First-principles data

HISS predicts that interstitial Si near the interface of HfO2/SiO2 on Si(001) (2.2 Å into the amorphous SiO2 from interface 2, the first interface of SiO2 with HfO2, bonded to 4 O at charge +2, bonded to 2 O at charge 0, Fermi level at the VBM of Si, against Si) (remark: one site in one model; includes a wider rearrangement of the stack; the defect moves or rebonds away from this site; not converged with the cell's size; its depth differs with its charge; not checked against measurements) has an E_form(q = +2) of 0.30 eV.